compound & symmetry & system & method & remark & result \\
\hline
Sb$_6$SSe$_4$Te$_4$ & - & $\mathrm{Si_{Sb}}$ (site 3 of 4) in a sheet, doped with 5.56% silicon & hybrid DFT (HSE06) & - & total magnetization of the cell 1 μ_B; maximum atom-resolved spin moment 0.153 μ_B \\
InGaN$_2$ & Cm, monoclinic & $\mathrm{C_{N}}$ (site 6 of 6), on 1 of 18 sublattice sites & r2SCAN+D3(BJ) & - & total magnetization of the cell 1 μ_B; maximum atom-resolved spin moment 0.364 μ_B \\
Ba$_2$SrTi$_3$O$_9$ & P4mm, tetragonal & $\mathrm{Ga_{Ti}}$ (site 3 of 3), on 1 of 6 sublattice sites & LDA+U & doubtful & total magnetization of the cell 0.474 μ_B; maximum atom-resolved spin moment 0.069 μ_B \\
SnGe$_{15}$ & P3m1, trigonal & $\mathrm{V_{Ge}}^{0}$ (site 4 of 15), supercell of 48 atoms & DFT (PBEsol) & doubtful: the moment doesn't fit the electron count, so bands are partly filled on this k-mesh & total magnetization of the cell 0.540 μ_B; maximum atom-resolved spin moment 0.032 μ_B \\
In$_2$CS & P3m1, trigonal & $\mathrm{Ti_{In}}$ (4-fold site), (0001) biaxial strain ε$_∥$ = +1% (ordered-cell indexing), 1 of 18 sublattice sites & DFT (PBEsol) & doubtful & total magnetization of the cell 0.926 μ_B \\
rock-salt CsCl & - & $\mathrm{Te_{Cl}}$, on 1 of 16 sublattice sites & DFT (r2SCAN) & - & total magnetization of the cell 0.999 μ_B; maximum atom-resolved spin moment 0.454 μ_B \\
HfSSe & P3m1, trigonal & $\mathrm{V_{S}}^{0}$ (site 2 of 3), supercell of 36 atoms & DFT (LDA) & doubtful: the moment doesn't fit the electron count, so bands are partly filled on this k-mesh & total magnetization of the cell 1.7 μ_B; maximum atom-resolved spin moment 0.354 μ_B \\
HfTi$_3$O$_8$ & Immm, orthorhombic & $\mathrm{Bi_{Ti}}$ (site 2 of 2), on 1 of 9 sublattice sites & DFT (PBEsol) & doubtful & total magnetization of the cell 0.332 μ_B; maximum atom-resolved spin moment 0.059 μ_B \\